Computed values

* AuCu8 (I4/mmm), (110) surface plane, 10.9 Å thick: GGA-PBEsol E_surf 1.9 J/m^2
* Ag2Mg3Rh (P4/mmm), (110) surface plane, 11.2 Å thick: r²SCAN E_surf 1.2 J/m^2
* PtRh2Ru (I4/mmm), (100) surface plane, 3.8 Å thick: r2SCAN+SOC (remark: doubtful: it includes the strain energy of another functional's geometry) E_surf 2.7 J/m^2
* rutile F2Mg (P42/mnm), (100) surface plane, 13.9 Å thick: HSE E_surf 0.7 J/m^2